Calculated properties

r2SCANh gives HgPt3O6 (space group Cmmm) an enthalpy of formation of -0.62 eV/atom.
DFT (r2SCAN) predicts that dolomite-type MgSn(BO3)2 has an enthalpy of formation of -2.52 eV/atom.
DFT (r2SCAN) gives BaY2NiO5 (space group Immm) an enthalpy of formation of -3.06 eV/atom.
DFT (r2SCAN) gives Cu2CdGeSe2S2 (space group Pmn21) an enthalpy of formation of -0.46 eV/atom.
r2SCAN+rVV10 gives Th3Ge2 (space group P4/mbm) an enthalpy of formation of -0.76 eV/atom.
DFT (r2SCAN) predicts that Hf3Tc2In (space group P4/mmm) has an enthalpy of formation of -0.52 eV/atom.
r2SCANh predicts that Ca2Ge3O8 (space group C2/m) has an enthalpy of formation of -2.37 eV/atom.
r2SCAN+U gives Bi2ZnFe2O8(OH)2 (space group P21/c) an enthalpy of formation of -1.15 eV/atom.